Computed values

According to GGA-PBEsol, Cs2KAsF6 (Fm-3m, No. 225) has a theoretical density of 4.214 g/cm^3, a mean NN distance of 2.347 Å, a lattice parameter a of 9.199 Å and an average K-site bond length (6 nearest neighbors) of 2.541 Å.
At the rVV10 level, AlGa3S4Br4 (Cm, No. 8) shows a CBM effective mass of 0.31 m_e.
At the HSE06+D3(BJ) level, C18H14O2S2 (P-1) (at 1 GPa) shows a calculated band-gap energy of 1.3 eV.
According to DFT-LDA, In4PSb3 (R3m, No. 160) has a DOS near E_F (about ±0.2 eV) of 0.053 states/eV per atom.
At the r²SCAN level, Ac2SeTeH2 (P-3m1, No. 164) shows a C33 of 105.0 GPa, a C44 of 44.47 GPa, a Poisson's ratio (Voigt–Reuss–Hill average) of 0.226, a longitudinal sound velocity v_l (polycrystalline) of 3.928 km s⁻¹, a shear sound speed (polycrystalline) of 2.338 km s⁻¹ and a Debye temperature Θ_D from the average sound velocity of 267.9 K.
According to r²SCAN, cubic perovskite RbTaO3 has a calculated band-gap energy of 2.5 eV.
According to MACE-MPA-0+D3(BJ) (machine-learned potential), CClF3 (Cmc2_1, No. 36) (remark: doubtful: it relaxed to a cell whose proportions differ from the given one's by over 8%) has a mean atomic volume of 17 Å3/atom.
At the SCAN+rVV10 level, YSc2Se3 (P-3m1) (on the lattice of YSc2S3) shows a DOS near E_F (about ±0.2 eV) of 0.448 states/eV per atom.